{"compound": "W(110)-(2×1)-O (0.5 ML, threefold hollow sites)", "system": "reaction H2 → H* + H*, slab cell with a surface area of 1.13 nm²", "method": "RPBE//r2SCAN+rVV10", "remark": "r2SCAN+rVV10 missed its lab check on barriers; the saddle may be that of another motion", "activation barrier (from the adsorbed state) [eV]": 0.23, "transition-state energy (relative to the separated reactants) [eV]": 0.25}